Simulation summary

| Compound | Space group | System | Theory | Remark | Result | expt. |
|---|---|---|---|---|---|---|
| rutile germanium dioxide | P42/mnm, no. 136 | (101)-oriented surface, 12.1 Å film | r2SCAN+D3(BJ)-ATM | - | electron affinity 5.22 eV | - |
| Al3Ni2 | R-3m, no. 166 | (10-11)-oriented surface, 9.5 Å film | GGA-PBE | - | DOS within ~0.2 eV of E_F 0.584 states/eV per atom | - |
| barium iron niobate | P4/mmm, no. 123 | neutral interstitial Cu atom, 30-atom cell | r²SCAN | not the ground state | maximum host-atom displacement 0.432 Å | - |
| GaAl2As2P | P3m1 | - | GGA-PBEsol | - | mean atomic volume 22.0 A^3/atom | - |
| tetragonal tungsten disilicide | - | Sn-for-Si substitution, 1 in 18 | GGA-PBE | - | DOS within ~0.4 eV of E_F 0.139 states/eV per atom | - |
| Zr2OsCu | P4/mmm, no. 123 | (110)-oriented surface, 6.9 Å film | GGA-PBE | - | workfunction 4.00 eV | - |
| TaVN2 | P-6m2, no. 187 | (11-20)-oriented surface, 5.7 Å film | r²SCAN | - | net spin moment 0.19 μB per atom | - |
| CrSi | P213 | (001) surface, 4.5 Å film | GGA-PBEsol | doubtful | γ_surf 2.13 J/m² | - |
| Ge5SiN8 | F-43m, no. 216 | neutral Ge vacancy (4-fold site), 28-atom cell, from the pure elements | MACE-MPA-0+D3(BJ) (machine-learned potential) | - | defect formation energy 6.71 eV | - |
| HfTi2Co3Ge2Si | Pm, no. 6 | - | MACE-MPA-0 (machine-learned potential) | - | VRH shear modulus G 75.28 GPa; Young's modulus E in the Hill approximation 197.9 GPa; highest Γ-point phonon frequency of the simulation cell 392.6 cm-1; enthalpy of mixing ΔH_mix from the P3 end members Ti3Co3Ge2Si and Hf3Co3Ge2Si 2.258 meV atom⁻¹ | - |
| AlIn | P4/mmm, no. 123 | - | r²SCAN | - | ρ 5.534 g/cm^3; mean NN distance 3.072 Å; mean Al–neighbor distance (12 nearest neighbors) 3.115 Å; mean In–neighbor distance (12 nearest neighbors) 3.115 Å | - |
| GeSiCSn | P63mc, no. 186 | - | vdW-DF-cx | - | DOS within ~0.4 eV of E_F 0.075 states/eV per atom | - |
| W2S3Se | P-6m2, no. 187 | Cl-for-Se substitution, 25% Cl | PBE+D3(BJ) | - | a 3.171 Å; unit-cell parameter c 24.70 Å; mean dopant–neighbour distance over the 3 closest atoms 2.586 Å; relative change in volume per atom -0.347 % | - |
| wurtzite aluminum phosphide | - | (10-10)-oriented surface, 13.4 Å film | GGA-PBEsol | - | γ_surf 0.87 J/m² | - |
| In4Al3GaN8 | Pm, no. 6 | - | GGA-PBE | - | mean atomic volume 13.4 A^3/atom | - |
| ZrPtS2Se2 | - | I-for-S substitution (next to 1 Pt and 2 Zr) in a sheet, 25% I | GGA-PBEsol | doubtful | total magnetic moment per cell 0.004 μB; maximum atom-resolved spin moment 0.001 μB | - |
| Al3AsSb2 | P3m1, no. 156 | Si-for-Sb substitution (site 1 of 4), 1 in 12 | PBE0 | - | calculated gap between the highest occupied and lowest unoccupied levels 0.000 eV | - |
| Ge3Si3N8 | R3, no. 146 | C-for-N substitution (next to 3 Ge), 1 in 16 | GGA-PBEsol | - | energy of substitution 2.81 eV | - |
| InGaSe2 | P-6m2, no. 187 | neutral interstitial H atom, 32-atom cell | LDA | - | calculated gap between the highest occupied and lowest unoccupied levels 0.000 eV | - |
| Ga4Sb3As | P-43m, no. 215 | - | WC | - | DOS within ~0.4 eV of E_F 0.039 states/eV per atom; enthalpy of mixing ΔH_mix from the F-43m end members GaSb and GaAs 19.40 meV atom⁻¹ | - |
| ScTaAl2 | Pmn21, no. 31 | (100)-oriented surface, 5.7 Å film | GGA-PBEsol | - | mean NN distance 2.706 Å; z_max − z_min of the slab's atomic positions 4.921 Å; shortest interatomic distance 2.583 Å | - |
| cuprite cuprous oxide | - | F-for-O substitution, 1 in 8 | r²SCAN | - | energy of substitution 1.34 eV | - |
| Cs2SbCl6 | I41/amd, no. 141 | neutral Cs vacancy, 36-atom cell | HSE06+D3(BJ) | - | calculated max. energy gap near E_F 2.943 eV; calculated gap between the highest occupied and lowest unoccupied levels 0.000 eV; total magnetic moment per cell 1 μB; maximum atom-resolved spin moment 0.155 μB | - |
| thortveitite-type indium germanate | C2/m, no. 12 | (110)-oriented surface, 16.0 Å film | PBEsol+D3 | - | calculated band gap E_g 1.40 eV | bulk In2Ge2O7 (C2/m): band gap = 4.43 eV |